Within r2SCAN+rVV10 with HSE06 band edges, Rh(110) on BAsO$_4$(100) (remark: this method failed a lab check: a barrier's change between two metals on one substrate) is found to have an electron barrier height of 2.45 eV and a hole barrier height of 4.29 eV.

V(111) grown on Sr(0001) was studied in r2SCAN+rVV10, where its work of separation equals 2.08 J/m2, its shortest interatomic distance across the interface equals 3.31 angstrom and its work function difference (V minus Sr) equals 1.14 eV.

β-GaN was studied in derived from HSE06 and from an estimate of the branch point (r2SCAN+rVV10), where its shifted BPE referenced to the bottom of the conduction band equals -0.792 eV.

Within r2SCAN+rVV10, Ni(111) grown on Cu(111) is found to have a work of separation of 4.22 J/m2, a shortest interatomic distance across the interface of 2.48 angstrom and a work function difference (Ni minus Cu) of -0.0897 eV.

In(101) on top of Si-ended La$_2$SiO$_5$(010) was studied in r2SCAN+rVV10 with HSE06 band edges, where its electron barrier height equals 1.94 eV.

Within r2SCAN+rVV10, Nb$_3$Te(110) grown on K(110) is found to have a work of separation of 1.03 J/m2, a shortest interatomic distance across the interface of 3.62 angstrom and a work function difference (Nb$_3$Te minus K) of 1.21 eV.

Cu(001) on top of Pb-ended PbTiO$_3$(100) was studied in r2SCAN+rVV10, where its vertical distance across the interface equals 2.34 angstrom.

RuAl(100) grown on OsP$_2$(010), lattice match 3 was studied in r2SCAN+rVV10 (remark: this method failed a lab check: work of separation), where its work of separation equals 4.48 J/m2.